DFT results

According to r2SCAN, AuBa2Bi (Fm-3m, cubic) has a calculated density of 7.76 g cm⁻³, an energy above the lowest-energy combination of other phases of 6 meV/atom and a cohesive energy per atom of 3.48 eV/atom. According to r²SCAN+D4, As4S7 (C2/m, monoclinic) has a calculated density of 2.77 g cm⁻³ and an energy above the lowest-energy combination of other phases of 146 meV/atom.